First-principles data

GaAs in F-43m, O on As's site at the intrinsic stacking fault on (111), charge +1, relative to its site in the bulk on the polar fault's lower-energy side by HSE06 on r²SCAN geometries (VASP) (remark: not checked against measurements; uncertain by about 0.005 eV from the potential step across the fault) => segregation energy E_seg (negative if favourable) in locally hexagonal stacking, 0.4 Å from the fault centre on the anion-face side -0.038 eV, E_site at d = 2.9 Å from the fault center (cation-face side, hexagonal layer) -0.040 eV
Au in Fm-3m, Ir on Au's site at the intrinsic stacking fault on (111), relative to its site in the bulk by PBEsol on rescaled r²SCAN geometries (VASP) (remark: not checked against measurements) => site energy at 1.2 Å from the fault center (hexagonal stacking) 0.104 eV, E_seg (cubic stacking, 3.6 Å from the fault midplane) 0.050 eV, E_seg (cubic stacking, 6.0 Å from the fault midplane) 0.007 eV